1. TiLaRbO4 (I4mm, No. 107), N atom occupying an O lattice site (5-fold site), 1 out of 20: DFT-PBEsol lattice constant a 3.689 Å, lattice constant c 16.73 Å, mean distance from the doped site to its nearest neighbour 1.836 Å, change in volume per atom 0.357 %
2. CaGeSi (R3m, No. 160), (11-20) surface plane, slab thickness = 5.9 Å: DFT-r2SCAN density of states within about 0.2 eV of the Fermi level 0.742 states/eV per atom
3. ZnAg3 (Pm-3m, No. 221): DFT-PBE volume 17.1 Å³/atom
4. ordered In0.25Al0.75N (Cm, No. 8), (010) surface plane, slab thickness = 6.4 Å: HSE06@PBE calculated smallest direct gap 2.951 eV
5. ZrO2, (001) film, about 14 Å thick, with Se for the outermost O: HSE06@PBE calculated band gap 3.01 eV
6. magnesia (MgO), (001) surface plane, slab thickness = 12.8 Å: PW91 electron affinity 1.67 eV; vs observed: MgO (Fm-3m): electron affinity = 1 eV
7. ordered Hf0.5Zr0.5SSe (Cm, No. 8), 2D sheet, 2-layer slab: r2SCAN+D3(BJ) mean distance to the nearest neighbour 2.583 Å, height between the outermost atoms 9.059 Å, mean spacing of the layers 6.056 Å
8. Fe (Fm-3m), (111) surface, 5.9 Å film: DFT-PBEsol (remark: doubtful) density of states within about 0.2 eV of the Fermi level 1.640 states/eV per atom